At the HSE06 level, N_O in amorphous In-Ga-Zn-O (In:Ga:Zn = 2:1:1) (on a threefold-coordinated O site with In neighbors at 2.02, 2.06 and 2.12 Å in the pristine host) (remark: a learned potential made the glass; not checked against measurements, and a related check on crystals missed; one site in one model) shows a transition level above valence band (+1/-1) of 1.65 eV.